| Crystal | Space group | System | Theory | Remark | Result |
|---|---|---|---|---|---|
| ScCoCuIn | F-43m | (110) surface, 8.8 Å film | DFT-r2SCAN | - | average DOS within approximately ±0.2 eV of the Fermi level 0.563 states/eV per atom; DOS spin polarization near E_F -8.96 %; largest atomic spin magnetic moment 1.507 μB |
| TaMo2Si6 | C222 | - | r²SCAN+SOC | - | average DOS within approximately ±0.4 eV of the Fermi level 0.256 states/eV per atom |
| YTa3N6 | P21/m | As substituting for N (site 6 of 6), 1 in 24 | DFT-HSE06 | - | energy of substitution 4.54 eV |
| MoCS | Cmc21 | P substituting for S, 1 in 12 | DFT-PBEsol | - | energy of substitution -0.39 eV |
| L21 Rh2CuSn | - | - | PET-OMat-S (machine-learned potential) | - | formation enthalpy -0.34 eV atom⁻¹ |
| tungsten sulfoselenide (WSeS) | P-6m2 | phosphorus at the sulfur position, 1 in 8 | rev-vdW-DF2 | - | energy of substitution 1.63 eV |
| Au2 Cu1 La1 | Cmcm | - | DFT-PBEsol | - | speed of sound (longitudinal, polycrystalline) 3.183 km/s; S-wave velocity of the polycrystalline material 1.406 km/s; Debye temperature derived from elastic moduli 172.1 K |
| Ga1 Nb1 Zr1 | P4/nmm | (100) facet, 9.6 Å film | r²SCAN+D3(BJ)-ATM | - | E_vac − E_F 3.73 eV |
| Ta4CoSi | P4/mcc | - | DFT-r2SCAN | - | average DOS within approximately ±0.4 eV of the Fermi level 0.701 states/eV per atom |
| Pd3 Si1 Sr1 | C2/m | platinum at the palladium position (12-fold site), 1 in 18 | PET-MAD-S 1.6 (machine-learned potential) | doubtful: it relaxed to a cell whose proportions differ from the given one's by over 8% | energy of substitution -0.28 eV |
| Mg1 S1 Se2 Zn2 | I-4m2 | - | DFT-HSE06 | - | computed VBM–CBM gap 2.96 eV |
| Al1 Mg4 O8 Ta1 | F-43m | - | DFT-HSE06 | - | computed largest gap near E_F 6.127 eV; computed energy of the lowest unoccupied state relative to the highest occupied state 6.127 eV |